Simulation summary

PET-OMAD-S (machine-learned potential) gives cubic BaF2 in Fm-3m (+3% uniaxial strain along [110]) an average lattice thermal conductivity at 300 K of 4.285 W m⁻¹ K⁻¹ and an average κ_L at 300 K (isotopically pure) of 4.292 W m⁻¹ K⁻¹. Experimentally, unstrained BaF2 (Fm-3m) has a thermal conductivity of 11.7 W/(m K).
DFT-LDA gives alpha-Ta2C in P-3m1, No. 164 (at 6 GPa) (remark: doubtful) a mean magnitude of the group velocity on the Fermi surface of 4.017 10⁵ m/s.
HSE06@PBE predicts that NaN3 in R-3m (at 6 GPa) has a calculated minimum direct band gap of 5.551 eV.
GGA-PBE gives Be in P63/mmc a (ρλ)_c of 25.83 10⁻¹⁶ Ω m².